First-principles data

Compound & Symmetry & Theory & Remark & Formation energy referenced to the P4/mmm phases of Cs2InBr5 and Rb2InBr5 [meV atom⁻¹] \\
\hline
CsRbInBr5 & Pmmm & hybrid DFT (HSE06) & doubtful: the cell and its end members may not have kept one structure & 0.110 \\